Simulation summary

In experiments on GeBi2Te4 (trigonal, R-3m), the density is 7.512 g/cm³ (X-ray density). Calculations on GeBi2Te4 [I-4m2, no. 119] with DFT-PBE yield an a-axis length of 6.242 Å, a c of 12.29 Å, a volumetric mass density of 6.945 g cm⁻³ and a mean distance to the closest neighbouring atom of 3.062 Å. Calculations on GaSn [Imm2, no. 44] ((001) plane strained biaxially by +1%) with DFT-PBE yield an a-axis length of 5.532 Å, a b of 16.85 Å, a c of 3.106 Å, a volumetric mass density of 6.486 g cm⁻³, a mean distance to the closest neighbouring atom of 2.855 Å and a d_min(Ga–first shell) of 2.755 Å. Calculations on Ag2InVF7 [Imma] with PBE+U yield an a-axis length of 7.744 Å, a b of 10.98 Å and a c of 8.046 Å. With DFT-PBE, we obtain for Cu2InAlO4 [Imm2, no. 44] ((100) plane strained biaxially by -1%) an a-axis length of 3.127 Å, a b of 22.79 Å, a c of 5.428 Å, a volumetric mass density of 5.716 g cm⁻³, a mean distance to the closest neighbouring atom of 1.895 Å and a d_min(Al–first shell) of 1.898 Å.